Task: estimate the r2SCAN + harmonic transition-state theory result for Cl hopping between interstitial positions in TaSi2 [P6_222] (highest-D direction, (001) in-plane, exposed to HCl and H2 each at 1 bar, Henrian behavior and no compound precipitation assumed) (remark: not checked against measurements; one saddle of the network is mostly a move of host atoms, with an assumed prefactor).
Answer: base-10 logarithm of the permeability in atoms per meter per second at 100 °C -97.1, base-10 logarithm of the permeability in atoms per meter per second at 400 °C -46.2 and base-10 logarithm of the permeability in atoms per meter per second at 800 °C -22.6

Q: What does r2SCAN+rVV10 + harmonic transition-state theory on rescaled r2SCAN geometries and vibrations give for B hopping between interstitial positions in Ta2C [P-3m1] (highest-D direction, (001) in-plane, exposed to B2H6 and H2 each at 1 bar, Henrian behavior and no compound precipitation assumed) (remark: not checked against measurements; one saddle of the network is mostly a move of host atoms, with an assumed prefactor; a lower path may have been missed; beyond the dilute limit, so only a formal value)?
A: The base-10 logarithm of the permeability in atoms per meter per second at 100 °C is -24.8, the base-10 logarithm of the permeability in atoms per meter per second at 400 °C is -1.3 and the base-10 logarithm of the permeability in atoms per meter per second at 800 °C is 9.7.

Task: estimate the RPBE + harmonic transition-state theory on rescaled r2SCAN geometries and vibrations result for Br hopping between interstitial positions in RhSi [Pnma] (kick-out configuration with Br in place of Si at the energy minimum, transport along the fastest axis [010], 1 bar Br2 atmosphere, hypothetical dilute solution with no compound forming) (remark: not checked against measurements; the lowest interstitial has a host atom off its site, which may take a high barrier to reach; the small cell strains the interstitial, raising its energy; the small cell strains the saddle, raising its energy; a lower path may have been missed).
Answer: base-10 logarithm of the permeability in atoms per meter per second at 100 °C -84.9, base-10 logarithm of the permeability in atoms per meter per second at 400 °C -39.3 and base-10 logarithm of the permeability in atoms per meter per second at 800 °C -18.1

Q: What does r2SCAN+rVV10 + harmonic transition-state theory on rescaled r2SCAN geometries and vibrations give for O hopping between interstitial positions in ZrN [Fm-3m] (P_O2 = 1 bar, hypothetical dilute solution with compound formation suppressed) (remark: not checked against measurements; beyond the dilute limit, so only a formal value)?
A: The base-10 logarithm of the permeability in atoms per meter per second at 100 °C is -2.7, the base-10 logarithm of the permeability in atoms per meter per second at 400 °C is 6.6 and the base-10 logarithm of the permeability in atoms per meter per second at 800 °C is 10.9.

Task: estimate the PBEsol + harmonic transition-state theory on rescaled r2SCAN geometries and vibrations result for N hopping between interstitial positions in WC [P-6m2] (ground state N_C with the C atom pushed out, fast axis, weakly anisotropic, p(NH3) = p(H2) = 1 bar, infinite dilution, compound formation suppressed) (remark: not checked against measurements; a lower path may have been missed).
Answer: base-10 logarithm of the permeability in atoms per meter per second at 100 °C -71.0, base-10 logarithm of the permeability in atoms per meter per second at 400 °C -28.5 and base-10 logarithm of the permeability in atoms per meter per second at 800 °C -8.6

Q: What does RPBE + harmonic transition-state theory on rescaled r2SCAN geometries and vibrations give for He hopping between interstitial positions in Ru2Al3 [I4/mmm] (highest value over in-plane directions of (001), 1 bar of He, hypothetical dilute solution without any compound forming) (remark: not checked against measurements; reaching this path from the most stable site may cost more)?
A: The base-10 logarithm of the permeability in atoms per meter per second at 100 °C is -47.6, the base-10 logarithm of the permeability in atoms per meter per second at 400 °C is -19.2 and the base-10 logarithm of the permeability in atoms per meter per second at 800 °C is -6.0.

Q: What does r2SCAN+rVV10 + harmonic transition-state theory on rescaled r2SCAN geometries and vibrations give for Cl hopping between interstitial positions in IrSi [Pnma] (HCl/H2 atmosphere with 1 bar of each gas, along the fastest direction [010], extrapolated from the dilute regime assuming no compound forms) (remark: not checked against measurements; the small cell strains the interstitial, raising its energy; the small cell strains the saddle, raising its energy)?
A: The base-10 logarithm of the permeability in atoms per meter per second at 100 °C is -74.6, the base-10 logarithm of the permeability in atoms per meter per second at 400 °C is -33.9 and the base-10 logarithm of the permeability in atoms per meter per second at 800 °C is -15.0.

Task: estimate the RPBE + harmonic transition-state theory on rescaled r2SCAN geometries and vibrations result for I hopping between interstitial positions in Al [Fm-3m] (resting configuration: I substitutes for Al and expels it, in 1 bar HI + 1 bar H2, ideal dilute solution without compound formation) (remark: not checked against measurements; the small cell strains the interstitial, raising its energy; the small cell strains the saddle, raising its energy; one saddle of the network is mostly a move of host atoms, with an assumed prefactor; a lower path may have been missed; reaching this path from the most stable site may cost more).
Answer: base-10 logarithm of the permeability in atoms per meter per second at 100 °C -74.3, base-10 logarithm of the permeability in atoms per meter per second at 400 °C -33.7 and base-10 logarithm of the permeability in atoms per meter per second at 800 °C -14.8

Q: What does PBEsol + harmonic transition-state theory on rescaled r2SCAN geometries and vibrations give for N hopping between interstitial positions in RuTi [Pm-3m] (P_N2 = 1 bar, hypothetical dilute solution with compound formation suppressed) (remark: not checked against measurements)?
A: The base-10 logarithm of the permeability in atoms per meter per second at 800 °C is 11.0.